Computed values

With GGA-PBEsol, we obtain for fcc metallic lithium (+2.4% biaxial strain in the (110) plane) a mass density of 0.556 g/cm³, an avg. NN distance rNN of 2.990 Å, a shortest Li–neighbor distance in the first coordination shell of 2.990 Å, a maximum first-shell bond length around lithium of 3.132 Å and a strain component in the direction normal to (110) of -2.239 %. In the lab, unstrained Li (ccp, Fm-3m) shows a density of 0.5445 g/cm³ (78 K).
Calculations on SnS (P42/mmc) with GGA-PBEsol yield a mass density of 4.910 g/cm³, an avg. NN distance rNN of 2.666 Å, a cell length a of 3.602 Å, a lattice parameter c of 7.861 Å and an average nearest-neighbor distance at the 4-coordinate Sn site of 2.666 Å. In the lab, SnS (Pnma) shows a density of 5.08 g/cm³ (288 to 298 K).
With GGA-PBEsol, we obtain for Mg3ZnTe4 (P-43m) a mass density of 4.219 g/cm³, an avg. NN distance rNN of 2.701 Å, a cell length a of 6.344 Å, a mean interatomic distance between zinc and its 4 nearest neighbouring atoms of 2.654 Å and a mean interatomic distance between magnesium and its 4 nearest neighbouring atoms of 2.779 Å.
With GGA-PBEsol, we obtain for tetragonal C₂HfNb (P4/mmm, #123) a mass density of 10.61 g/cm³, an avg. NN distance rNN of 2.257 Å, a cell length a of 3.200 Å, a lattice parameter c of 4.514 Å and an average nearest-neighbor distance at the 6-coordinate Hf site of 2.261 Å.
With GGA-PBEsol, we obtain for cubic AsIrSe (P2₁3, #198) a mass density of 10.95 g/cm³, an avg. NN distance rNN of 2.453 Å, a cell length a of 5.944 Å and an average nearest-neighbor distance at the 6-coordinate Ir site of 2.476 Å. Experimentally, AsIrSe (pyrite-type derivative) has a density of 10.97 g/cm³ (298 K, X-ray density).
With GGA-PBEsol, we obtain for orthorhombic IrNb (Pmma, #51) a mass density of 15.13 g/cm³, an avg. NN distance rNN of 2.743 Å, a cell length a of 4.556 Å, a unit cell dimension b of 2.819 Å, a lattice parameter c of 4.874 Å and an average nearest-neighbor distance at the 12-coordinate Nb site of 2.814 Å. When IrNb (L1_0, P4/mmm) is measured, the density is 15.2 g/cm³.
Calculations on β-dimagnesium silicide (-2.4% biaxial strain in the (001) plane) with GGA-PBEsol yield a mass density of 2.096 g/cm³, an avg. NN distance rNN of 2.703 Å, a shortest Si–neighbor distance in the first coordination shell of 2.703 Å, a maximum first-shell bond length around silicon of 2.703 Å and a strain component in the direction normal to (001) of 1.057 %. Experimentally, unstrained Mg2Si (cubic, Fm-3m) has a density of 1.99 g/cm³ (298 K).
With GGA-PBEsol, we obtain for rhombohedral LuRbTe₂ (R3̄m, #166) a mass density of 6.136 g/cm³, an avg. NN distance rNN of 3.165 Å, a cell length a of 4.379 Å, a lattice parameter c of 25.20 Å and an average nearest-neighbor distance at the 3-coordinate Te site of 3.026 Å.